Q: What does r²SCAN give for tetragonal Mo-Fe-Rh compound MoFe2Rh5 [No. 139]?
A: The Mo 4d partial density of states at the Fermi level per eV per Mo atom is 0.43, the Fe 3d partial density of states at the Fermi level per eV per Fe atom is 0.63 and the Rh 4d partial density of states at the Fermi level per eV per Rh atom is 0.62.

Q: What does r²SCAN give for rhombohedral Sr-Mg-In compound Sr3Mg2In7 [No. 166]?
A: The Sr 4d partial density of states at the Fermi level per eV per Sr atom is 0.42, the In 5s partial density of states at the Fermi level per eV per In atom is 0.095 and the In 5p partial density of states at the Fermi level per eV per In atom is 0.36.

Task: estimate the r²SCAN result for tetragonal Hf-Rh-Ir-Sn compound HfRhIrSn [No. 119].
Answer: Hf 5d partial density of states at the Fermi level per eV per Hf atom 0.11, Rh 4d partial density of states at the Fermi level per eV per Rh atom 0.21, Ir 5d partial density of states at the Fermi level per eV per Ir atom 0.17, Sn 5s partial density of states at the Fermi level per eV per Sn atom 0.003 and Sn 5p partial density of states at the Fermi level per eV per Sn atom 0.087

Task: estimate the r²SCAN result for monoclinic Ca-Pd-Ga compound Ca8Pd2Ga [No. 8].
Answer: Ca 3d partial density of states at the Fermi level per eV per Ca atom 0.43, Pd 4d partial density of states at the Fermi level per eV per Pd atom 0.051, Ga 4s partial density of states at the Fermi level per eV per Ga atom 0.016 and Ga 4p partial density of states at the Fermi level per eV per Ga atom 1.01

Q: What does r2SCAN+rVV10 give for monoclinic K2Tl2Te2S [No. 12]?
A: The Tl 6s partial density of states at the Fermi level per eV per Tl atom is 0.027, the Tl 6p partial density of states at the Fermi level per eV per Tl atom is 0.007, the Te 5s partial density of states at the Fermi level per eV per Te atom is 0.001, the Te 5p partial density of states at the Fermi level per eV per Te atom is 0.076 and the S 3p partial density of states at the Fermi level per eV per S atom is 0.006.

Q: What does r²SCAN give for monoclinic AgCuO2 (silver copper oxide) [No. 12]?
A: The Ag 4d partial density of states at the Fermi level per eV per Ag atom is 0.13, the Cu 3d partial density of states at the Fermi level per eV per Cu atom is 0.17 and the O 2p partial density of states at the Fermi level per eV per O atom is 0.14.

Q: What does r2SCAN+U give for Pb2MgFeO6 [R3]?
A: The Pb 6s partial density of states at the Fermi level per eV per Pb atom is 0.071, the Pb 6p partial density of states at the Fermi level per eV per Pb atom is 0.007, the Fe 3d partial density of states at the Fermi level per eV per Fe atom is 0.050 and the O 2p partial density of states at the Fermi level per eV per O atom is 0.042.

Task: estimate the r²SCAN result for orthorhombic Er-Ga compound ErGa [No. 63].
Answer: Er 5d partial density of states at the Fermi level per eV per Er atom 0.76, Ga 4s partial density of states at the Fermi level per eV per Ga atom 0.008 and Ga 4p partial density of states at the Fermi level per eV per Ga atom 0.26

Task: estimate the r²SCAN result for tetragonal Ca2PdPt3As4 (calcium palladium platinum arsenide) [No. 115].
Answer: Ca 3d partial density of states at the Fermi level per eV per Ca atom 0.29, Pd 4d partial density of states at the Fermi level per eV per Pd atom 0.53, Pt 5d partial density of states at the Fermi level per eV per Pt atom 0.40, As 4s partial density of states at the Fermi level per eV per As atom 0.065 and As 4p partial density of states at the Fermi level per eV per As atom 0.48

Task: estimate the r2SCAN+rVV10 result for monoclinic TiTaF (titanium tantalum fluoride) [No. 8].
Answer: Ti 3d partial density of states at the Fermi level per eV per Ti atom 1.15, Ta 5d partial density of states at the Fermi level per eV per Ta atom 0.86 and F 2p partial density of states at the Fermi level per eV per F atom 0.031

Task: estimate the r²SCAN result for hexagonal Sr2NiAuP2 (strontium nickel gold phosphide) [No. 187].
Answer: Sr 4d partial density of states at the Fermi level per eV per Sr atom 0.11, Ni 3d partial density of states at the Fermi level per eV per Ni atom 0.78, Au 5d partial density of states at the Fermi level per eV per Au atom 0.069 and P 3p partial density of states at the Fermi level per eV per P atom 0.25

Task: estimate the r²SCAN result for hexagonal Sc10Ge3As3 [No. 189].
Answer: Sc 3d partial density of states at the Fermi level per eV per Sc atom 0.91, Ge 4s partial density of states at the Fermi level per eV per Ge atom 0.004, Ge 4p partial density of states at the Fermi level per eV per Ge atom 0.059, As 4s partial density of states at the Fermi level per eV per As atom 0.004 and As 4p partial density of states at the Fermi level per eV per As atom 0.042